First-principles data

Compound & Symmetry & Functional & Result \\
\hline
ZrPtAl & P-62m & r²SCAN & absolute value of eQV_zz/h at the aluminum nucleus 2.09 MHz; highest NQR transition frequency for Al 0.581 MHz \\
Ag$_{5}$CuMg$_{2}$ & Pbam & r²SCAN & absolute value of eQV_zz/h at the copper nucleus 7.32 MHz; highest NQR transition frequency for Cu 3.73 MHz \\
TiAg$_{2}$CaS$_{4}$ & I$\bar{4}$2m & r²SCAN & absolute value of eQV_zz/h at the sulfur nucleus 5.52 MHz; highest NQR transition frequency for S 3.13 MHz \\
AlZn$_{2}$Hf$_{2}$ & P4/mbm & r²SCAN & absolute value of eQV_zz/h at the zinc nucleus 15.0 MHz; highest NQR transition frequency for Zn 4.11 MHz; electric field gradient V$_{zz}$ at Al 0.71 ×10²¹ V/m²; (V$_{xx}$ − V$_{yy}$)/V$_{zz}$ at the Al site 0.00; absolute value of eQV_zz/h at the aluminum nucleus 2.53 MHz; highest NQR transition frequency for Al 0.758 MHz \\
VMnSb$_{2}$O$_{8}$ & Cmmm & r2SCAN+U & absolute value of eQV_zz/h at the vanadium nucleus 14.2 MHz; highest NQR transition frequency for V 2.98 MHz; electric field gradient V$_{zz}$ at Sb 8.39 ×10²¹ V/m²; (V$_{xx}$ − V$_{yy}$)/V$_{zz}$ at the Sb site 0.38; absolute value of eQV_zz/h at the antimony nucleus 110 MHz; highest NQR transition frequency for Sb 32.2 MHz \\
GaNaCs$_{2}$Cl$_{6}$ & P$\bar{3}$m1 & r2SCAN+rVV10 & absolute value of eQV_zz/h at the sodium nucleus 0.824 MHz; highest NQR transition frequency for Na 0.412 MHz; electric field gradient V$_{zz}$ at Ga -0.057 ×10²¹ V/m²; (V$_{xx}$ − V$_{yy}$)/V$_{zz}$ at the Ga site 0.00; absolute value of eQV_zz/h at the gallium nucleus 0.236 MHz; highest NQR transition frequency for Ga 0.118 MHz \\
CsNaLiBr3 & Cmcm & r2SCAN+rVV10 & absolute value of eQV_zz/h at the sodium nucleus 0.473 MHz; highest NQR transition frequency for Na 0.256 MHz; electric field gradient V$_{zz}$ at Li -0.059 ×10²¹ V/m²; (V$_{xx}$ − V$_{yy}$)/V$_{zz}$ at the Li site 0.21; absolute value of eQV_zz/h at the lithium nucleus 0.057 MHz; highest NQR transition frequency for Li 0.029 MHz \\
Al$_{3}$Ni$_{2}$Co & P4/mmm & r²SCAN & absolute value of eQV_zz/h at the nickel nucleus 0.908 MHz; highest NQR transition frequency for Ni 0.454 MHz \\
CuPdNi$_{14}$ & Amm2 & r²SCAN & absolute value of eQV_zz/h at the copper nucleus 7.37 MHz; highest NQR transition frequency for Cu 3.73 MHz \\
ordered Cs$_{0.5}$K$_{0.5}$TlCl$_{4}$ & I$\bar{4}$ & r2SCAN+rVV10 & absolute value of eQV_zz/h at the potassium nucleus 0.246 MHz; highest NQR transition frequency for K 0.123 MHz \\
Al$_{2}$NiNb$_{3}$N & Fd$\bar{3}$m & r²SCAN & absolute value of eQV_zz/h at the nickel nucleus 3.14 MHz; highest NQR transition frequency for Ni 1.57 MHz; electric field gradient V$_{zz}$ at Al 0.33 ×10²¹ V/m²; (V$_{xx}$ − V$_{yy}$)/V$_{zz}$ at the Al site 0.00; absolute value of eQV_zz/h at the aluminum nucleus 1.18 MHz; highest NQR transition frequency for Al 0.353 MHz \\
OsRb$_{2}$Cl$_{4}$F$_{2}$ & I4/mmm & r2SCAN+rVV10 & absolute value of eQV_zz/h at the chlorine nucleus 33.9 MHz; highest NQR transition frequency for Cl 17.2 MHz; electric field gradient V$_{zz}$ at F 11.8 ×10²¹ V/m²; (V$_{xx}$ − V$_{yy}$)/V$_{zz}$ at the F site 0.00 \\
Mg$_{9}$LaBa$_{2}$ & R$\bar{3}$m & r²SCAN & absolute value of eQV_zz/h at the lanthanum nucleus 9.74 MHz; highest NQR transition frequency for La 2.09 MHz \\
WTi$_{2}$Mg & P4/mmm & r²SCAN & absolute value of eQV_zz/h at the titanium nucleus 14.5 MHz; highest NQR transition frequency for Ti 3.10 MHz; electric field gradient V$_{zz}$ at W 19.1 ×10²¹ V/m²; (V$_{xx}$ − V$_{yy}$)/V$_{zz}$ at the W site 0.00 \\
ScNiRhSi2 & I-4m2 & r²SCAN & absolute value of eQV_zz/h at the nickel nucleus 2.21 MHz; highest NQR transition frequency for Ni 1.11 MHz; electric field gradient V$_{zz}$ at Rh -0.40 ×10²¹ V/m²; (V$_{xx}$ − V$_{yy}$)/V$_{zz}$ at the Rh site 0.00; electric field gradient V$_{zz}$ at Si -0.68 ×10²¹ V/m²; (V$_{xx}$ − V$_{yy}$)/V$_{zz}$ at the Si site 0.70 \\
hafnium(III) chloride (HfCl$_{3}$) & P6$_{3}$/mcm & r2SCAN+rVV10 & absolute value of eQV_zz/h at the chlorine nucleus 9.69 MHz; highest NQR transition frequency for Cl 4.99 MHz \\
Ru$_{2}$NbTi & P4/mmm & r²SCAN & absolute value of eQV_zz/h at the niobium nucleus 11.4 MHz; highest NQR transition frequency for Nb 1.89 MHz; electric field gradient V$_{zz}$ at Ru 2.50 ×10²¹ V/m²; (V$_{xx}$ − V$_{yy}$)/V$_{zz}$ at the Ru site 0.00; absolute value of eQV_zz/h at the ruthenium nucleus 27.8 MHz; highest NQR transition frequency for Ru 8.34 MHz \\
BaKHI$_{2}$ & P4/nmm & r2SCAN+rVV10 & absolute value of eQV_zz/h at the barium nucleus 35.2 MHz; highest NQR transition frequency for Ba 17.6 MHz; electric field gradient V$_{zz}$ at H -0.061 ×10²¹ V/m²; (V$_{xx}$ − V$_{yy}$)/V$_{zz}$ at the H site 0.00; absolute value of eQV_zz/h at the hydrogen nucleus 0.0042 MHz; highest NQR transition frequency for H 0.0032 MHz \\
SnZnLa$_{2}$ & P4/mmm & r²SCAN & absolute value of eQV_zz/h at the zinc nucleus 8.10 MHz; highest NQR transition frequency for Zn 2.43 MHz; electric field gradient V$_{zz}$ at Sn -7.42 ×10²¹ V/m²; (V$_{xx}$ − V$_{yy}$)/V$_{zz}$ at the Sn site 0.00 \\
InCoMn$_{2}$N & P4/mmm & r²SCAN & absolute value of eQV_zz/h at the cobalt nucleus 56.8 MHz; highest NQR transition frequency for Co 11.7 MHz; electric field gradient V$_{zz}$ at In -2.36 ×10²¹ V/m²; (V$_{xx}$ − V$_{yy}$)/V$_{zz}$ at the In site 0.35; absolute value of eQV_zz/h at the indium nucleus 44.0 MHz; highest NQR transition frequency for In 7.26 MHz \\
ThCr2Si2-type Cu$_{2}$BaS$_{2}$ & - & r²SCAN & absolute value of eQV_zz/h at the copper nucleus 2.57 MHz; highest NQR transition frequency for Cu 1.28 MHz; electric field gradient V$_{zz}$ at S -0.071 ×10²¹ V/m²; (V$_{xx}$ − V$_{yy}$)/V$_{zz}$ at the S site 0.00; absolute value of eQV_zz/h at the sulfur nucleus 0.120 MHz; highest NQR transition frequency for S 0.060 MHz \\
RbK3Na2I6 & C2/m & r2SCAN+rVV10 & absolute value of eQV_zz/h at the sodium nucleus 0.243 MHz; highest NQR transition frequency for Na 0.129 MHz \\
CrInO$_{4}$Cl & C2/m & r²SCAN & absolute value of eQV_zz/h at the chromium nucleus 2.03 MHz; highest NQR transition frequency for Cr 1.12 MHz; electric field gradient V$_{zz}$ at Cl -12.5 ×10²¹ V/m²; (V$_{xx}$ − V$_{yy}$)/V$_{zz}$ at the Cl site 0.61; absolute value of eQV_zz/h at the chlorine nucleus 24.8 MHz; highest NQR transition frequency for Cl 13.1 MHz \\
GaRh$_{2}$As & P2$_{1}$/c & r²SCAN & absolute value of eQV_zz/h at the arsenic nucleus 60.7 MHz; highest NQR transition frequency for As 32.5 MHz \\